DFT results

Q: What does PBEsol give for the bcc Mo Σ9 (221)[1-10] symmetrical tilt grain boundary containing Ni (GB solute coverage = 1.12 atoms nm⁻²) (remark: the same calculation in r2SCAN missed its lab check)?
A: The segregation energy at the most stable site, relative to the most stable site in bulk Mo (negative = bound) is -1.88 eV.